Simulation summary

compound  space group  theory  remark  magnetic moment [μB/atom]
RbLu$_2$TaO$_6$  P2$_1$, monoclinic  DFT (PBEsol)  -  0.0
Ti$_6$CoRh  Pm$\bar{3}$, cubic  DFT (PBE)  -  0.0
CoMnF$_6$  R$\bar{3}$, rhombohedral  hybrid DFT (HSE06)  -  0.8
layered double perovskite Cs$_4$CdSb$_2$Cl$_{12}$  -  r²SCAN+rVV10  -  0.0
LuAgSn  P6$_3$mc, hexagonal  DFT (PBE)  -  0.0
YThBi  P4/nmm  r²SCAN+rVV10  the magnetic order is undecided  0.0
P$_2$O$_2$F$_4$  P$\bar{1}$, triclinic  PBE+D3  -  0.0
Cr3Si-type Ta$_3$Pt  -  DFT (r2SCAN)  -  0.0
RbPd$_2$Tl$_2$  I4/mmm, tetragonal  DFT (r2SCAN)  -  0.0
Ca$_4$OF$_6$  P4$_2$/nmc, tetragonal  DFT (r2SCAN)  -  0.0
NiFeOF3  Pmn21  r²SCAN+U  -  0.0
CrWF6  R3  r²SCAN+U  -  0.0
ScCrSi  Pnma  DFT (PBE)  -  0.0
C$_2$H$_4$OBr$_2$  P2$_1$2$_1$2, orthorhombic  r²SCAN+D4  -  0.0
K2AuMoF6  P-3m1  r²SCAN+U  -  0.0
LiNiTiO$_4$  Imma, orthorhombic  r²SCAN+U  -  0.1
YFe$_2$Co$_3$  Cmmm, orthorhombic  DFT (r2SCAN)  -  1.7
Y2RuPd3Si4  P-4m2  DFT (r2SCAN)  -  0.0
RbSbF$_6$  Cmcm, orthorhombic  DFT (PBE)  -  0.0
NaCo2(PO4)2  P1  DFT (r2SCAN)  -  0.0
CrMn$_2$As$_2$  C2/m, monoclinic  DFT (r2SCAN)  -  0.0
NaLaO$_2$  I4$_1$/amd, tetragonal  r²SCAN+rVV10  -  0.0
Na$_2$TiSbO$_5$F  Pc, monoclinic  DFT (r2SCAN)  -  0.0
Hf$_2$Fe$_2$SbTe  P$\bar{4}$m2, tetragonal  DFT (PBE)  -  0.2
AgBa2TaO6  Fm-3m  DFT (PBE)  -  0.0
Sc$_2$Fe  I4/mcm, tetragonal  DFT (PBE)  -  0.2
Pd$_3$Sn$_2$P$_2$  R$\bar{3}$m, rhombohedral  r²SCAN+rVV10  -  0.0
Rb$_2$CuHgCl$_6$  C2/c, monoclinic  r²SCAN+rVV10  -  0.0
NiNbO$_4$  P2/c, monoclinic  r²SCAN+U  -  0.2
Sr$_4$Fe$_4$O$_{11}$  C2/m, monoclinic  r²SCAN+U  -  0.0
V$_3$Os  Pm$\bar{3}$n, cubic  DFT (PBE)  -  0.0
CsTbCdTe$_3$  Cmcm, orthorhombic  DFT (r2SCAN)  4f moments left out  0.0